HSE06 gives N on O's site near the interface of Al2O3 on Al0.25Ga0.75N(0001) (4.7 Å into the amorphous Al2O3 from interface 1, the Ga face, (0001), of Al0.25Ga0.75N against Al2O3, at a site bonded to 3 Al) (remark: one site in one model; shallow levels aren't counted; includes a wider rearrangement of the stack) a stable charge with the Fermi level at the VBM of Al0.25Ga0.75N of 2 e and a stable charge with the Fermi level at the CBM of Al0.25Ga0.75N of -1 e.